DFT results

At the TPSSh level, Li3SbSe2S2 (Fmm2, #42) shows a theoretical bandgap energy of 2.47 eV.
According to MS2, the Zr-Ni-In compound Zr6NiIn2 (P-62m, #189) (remark: doubtful: it includes the strain energy of another functional's geometry) has an E_f of -0.33 eV atom⁻¹.
According to HSEsol, the Nb-Mo-Zn compound Nb2MoZn (P4/mmm, #123) has a density of electronic states g(E) within roughly 0.2 eV on either side of the Fermi level of 0.319 states/eV per atom.
According to PET-OMat-S (machine-learned potential), the Co-Cu-Al compound Co2CuAl (I4/mmm, #139) has a lowest optical-branch frequency at the BZ center (negative for an imaginary mode) of 164.6 cm-1.
According to HSE06 hybrid DFT, ordered CdSiP0.5Sb0.5As (C2, #5) has a theoretical bandgap energy of 1.29 eV.
According to HSE06 hybrid DFT, yttrium scandium aluminum nitride (YScAl2N4) (C2/m, #12) (+4.5% biaxial strain in the (001) plane) has a theoretical smallest direct gap of 2.534 eV.
At the DFT-LDA level, the Ta-Nb-Ir compound Ta2NbIr (Ama2, #40) shows a density of electronic states g(E) within roughly 0.2 eV on either side of the Fermi level of 0.551 states/eV per atom.
According to r2SCAN meta-GGA, ordered Sc0.5Al0.5N (Amm2, #38) has a lowest optical-branch frequency at the BZ center (negative for an imaginary mode) of 139.5 cm-1.
At the PET-MAD-S 1.6 (machine-learned potential) level, thallium tin zinc telluride (Tl2SnZn2Te4) (C2/m, #12) shows a mean atomic volume of 32.1 Å^3/atom.
According to DFT-LDA, NbMo2 (Cmmm) (on the lattice of WMo2) has a density of electronic states g(E) within roughly 0.2 eV on either side of the Fermi level of 0.524 states/eV per atom.
At the r2SCAN meta-GGA level, ordered Sn0.25Si0.75 (Pmmn, #59) shows a mean atomic volume of 23.4 Å^3/atom.
According to MACE-MPA-0 (machine-learned potential), Ti2TaAl5 (Pmm2) has an E_f of -0.35 eV atom⁻¹.